Computed values

At the HSE06 ΔSCF on r²SCAN+rVV10 geometries level, a Br atom (bonded to Si; Br-Si 2.21 Å; one of 2 alike) of intact adsorbed SiBr4 on a-Al₂O₃ functionalized with OH at 7.2 groups/nm² (coverage = 0.90/nm2) (remark: not checked against measurements; one small patch, and a learned potential made the glass; the surface is metastable, as it has a lower form; at best metastable, as a reacted form is lower) shows a core-level Br 3d5/2 binding-energy shift (relative to Br bonded to Si in gaseous SiBr4) of -1.93 eV.